Computed values

Compound & System & Functional & Remark & ε(0/-1) − E$_{VBM}$, ZnO [eV] \\
\hline
interstitial H near the interface of amorphous Al2O3 on ZnO(11-20) & 5.5 Å into the ZnO layer from interface 1, coordination 1 O (q = +1) and 3 Zn (q = -1) & TASK & one site in one model; a metastable level in HSE06; the same calculation in HSE06 missed its lab check & 1.14 \\